Computed values

Mg₃Y₂N₄ (P3m1)
functional: DFT (r2SCAN)
cell volume per atom: 13.5 Å³/atom